DFT results

* the gas-phase dissociation AlH3(OMe2) → AlH2(OMe2) + H: B2GP-PLYP-D3(BJ)//ωB97X-D3(BJ) (remark: not checked against measurements) bond dissociation energy (BDE) at 0 K 3.66 eV
* gas-phase dissociation GaH(NMe3) → Ga(NMe3) + H: r2SCAN-D4//ωB97X-D3(BJ) (remark: not checked against measurements) bond dissociation energy (BDE) at 0 K 2.82 eV
* removal of one chlorine atom from an isolated AlCl(AsH3) molecule to leave Al(AsH3): ωB97M-V//ωB97X-D3(BJ) (remark: not checked against measurements) bond dissociation energy (BDE) at 0 K 5.21 eV
* removal of one iodine atom from an isolated TiI3 molecule to leave TiI2: PBE0-D3(BJ)//ωB97X-D3(BJ) (remark: not checked against measurements) bond dissociation energy (BDE) at 0 K 2.91 eV
* removal of one chlorine atom from an isolated AsOCl2 molecule to leave AsOCl: r2SCAN-D4//ωB97X-D3(BJ) (remark: not checked against measurements) bond dissociation energy (BDE) at 0 K 1.52 eV
* the gas-phase dissociation BMe(OMe)2 → BMe(OMe) + OCH3: PBE0-D3(BJ)//ωB97X-D3(BJ) (remark: not checked against measurements) bond dissociation energy (BDE) at 0 K 5.48 eV
* removal of one iodine atom from an isolated CCl2BrI molecule to leave CCl2Br: r2SCAN-D4//ωB97X-D3(BJ) (remark: not checked against measurements) bond dissociation energy (BDE) at 0 K 1.42 eV
* removal of one oxygen atom from an isolated TaO(NH2) molecule to leave Ta(NH2): PBE0-D3(BJ)//ωB97X-D3(BJ) (remark: not checked against measurements) bond dissociation energy (BDE) at 0 K 7.90 eV
* the gas-phase dissociation Ru(NH2)3 → Ru(NH2)2 + NH2: ωB97M-V//ωB97X-D3(BJ) (remark: not checked against measurements; a ground state's spin is unsure) bond dissociation energy (BDE) at 0 K 3.27 eV
* removal of one chlorine atom from an isolated SbClBr2 molecule to leave SbBr2: r2SCAN-D4//ωB97X-D3(BJ) (remark: not checked against measurements) bond dissociation energy (BDE) at 0 K 3.31 eV
* gas-phase dissociation InMe2(vinyl) → InMe(vinyl) + CH3: ωB97M-V//ωB97X-D3(BJ) (remark: not checked against measurements) bond dissociation energy (BDE) at 0 K 2.76 eV
* removal of one chlorine atom from an isolated Si3Cl8 molecule to leave SiCl3SiCl2SiCl2, parent molecule: octachlorotrisilane: r2SCAN-D4//ωB97X-D3(BJ) (remark: not checked against measurements) bond dissociation energy (BDE) at 0 K 4.44 eV
* reaction WCl4(NH2)(g) → WCl4(g) + NH2(g): ωB97M-V//ωB97X-D3(BJ) (remark: not checked against measurements) bond dissociation energy (BDE) at 0 K 3.04 eV
* gas-phase dissociation AlMe2(OSiMe3) → AlMe(OSiMe3) + CH3: PBE0-D3(BJ)//ωB97X-D3(BJ) (remark: not checked against measurements) bond dissociation energy (BDE) at 0 K 3.39 eV
* the gas-phase dissociation Cr(OH)2 → Cr(OH) + OH: ωB97M-V//ωB97X-D3(BJ) (remark: not checked against measurements) bond dissociation energy (BDE) at 0 K 4.10 eV
* the gas-phase dissociation SO → S + O: ωB97M-V//ωB97X-D3(BJ) (remark: not checked against measurements) bond dissociation energy (BDE) at 0 K 5.40 eV